Simulation summary

orthorhombic ordered Si₀.₅Ge₀.₁₂₅Sn₀.₃₇₅ (Amm2) | DFT-HSE06 | formation energy 0.1 eV atom⁻¹
hexagonal InPdSr (P-6m2) | vdW-DF3-opt1 (remark: doubtful: it includes the strain energy of another functional's geometry) | formation energy -0.6 eV atom⁻¹
orthorhombic Ba₃SiO (Imma) | r2SCAN+D4 (remark: doubtful: it includes the strain energy of another functional's geometry) | formation energy -1.4 eV atom⁻¹
cubic YCd₂ (Fd-3m) | DFT-r2SCAN | formation energy -0.3 eV atom⁻¹
orthorhombic Au₂Tl₂Se₃S (Amm2) | PET-OMat-S (machine-learned potential) | formation energy -0.2 eV atom⁻¹
Ge4Se3S (Cm) | PET-OMat-S (machine-learned potential) | formation energy -0.2 eV atom⁻¹
orthorhombic Al₂In₃P₄Sb (Imm2) | PET-OMAD-S (machine-learned potential) | formation energy -0.3 eV atom⁻¹
rhombohedral Ti₂GeO (R3m) | DFT-HSE06 | formation energy -1.4 eV atom⁻¹
tetragonal Ru₃NbTaZr (P4mm) | MACE-MPA-0 (machine-learned potential) | formation energy -0.4 eV atom⁻¹
orthorhombic ordered SnSe₀.₆Te₀.₄ (Immm) | PET-OMat-S (machine-learned potential) | formation energy -0.4 eV atom⁻¹
rhombohedral RhCsSe₂ (R3m) | PET-OMAD-S (machine-learned potential) | formation energy -0.7 eV atom⁻¹
rhombohedral ZnHg₃Se₂Te₂ (R3m) | optPBE-vdW | formation energy -0.2 eV atom⁻¹